1. reaction Ni(CO)* → Ni* + CO* on Al/Ni-terminated NiAl(110) precovered with 4.3 Al(CH3) per nm², 0.94 nm² cell: rev-vdW-DF2 (remark: the barrier may be too high, as the path starts above the reactants' lowest state) Ni-O bond length in the transition state (breaking bond) 2.30 angstrom, imaginary frequency of the transition state (magnitude, rigid slab) 46 cm^-1, q_Bader(ads) at the TS -1.60 e, zero-point vibrational energy correction to the forward reaction barrier -0.04 eV